ωB97M(2)//PBE0-D3(BJ) predicts that the gas-phase reaction CH3C(O)NCH2 → CH3CO + CH2N (remark: not checked against measurements) has an enthalpy of reaction at 298 K of 310.4 kJ/mol.
r2SCAN-D4//PBE0-D3(BJ) predicts that the gas-phase reaction PH2(OMe) → PH + MeOH (remark: not checked against measurements) has an enthalpy of reaction at 298 K of 212.3 kJ/mol.
optB88-vdW//PBE0-D3(BJ) predicts that the gas-phase reaction CH3C(CH3)2CH3 → CH3C(CH2)(CH3)CH3 + H (remark: not checked against measurements) has an enthalpy of reaction at 298 K of 420.8 kJ/mol.
ωB97M(2)//PBE0-D3(BJ) predicts that the gas-phase reaction SiH3(nBu) → SiH2 + butane has an enthalpy of reaction at 298 K of 222.6 kJ/mol.
ωB97M-V//PBE0-D3(BJ) gives the gas-phase reaction SiH3CH3 → SiHCH3 + H2 (remark: not checked against measurements) an enthalpy of reaction at 298 K of 233.0 kJ/mol.
r2SCAN-D4//PBE0-D3(BJ) gives the gas-phase reaction B(vinyl)3 → BH(vinyl)2 + C2H2 (remark: not checked against measurements) an enthalpy of reaction at 298 K of 202.1 kJ/mol.
rev-vdW-DF2//PBE0-D3(BJ) gives the gas-phase reaction MoH2Cp2 → MoHCp2 + H (remark: not checked against measurements) an enthalpy of reaction at 298 K of 294.7 kJ/mol.
r2SCAN-D4//ωB97X-D3(BJ) predicts that the gas-phase abstraction Ru(dmpd)2 + OH → Ru(CH3C(CH2)CHC(CH2)CH2)(dmpd) + H2O (dmpd: 2,4-dimethylpentadienyl) (remark: the same calculation in ωB97M-V missed its lab check on transition metals' reaction enthalpies) has a ΔH_rxn at 298 K of -94.3 kJ/mol.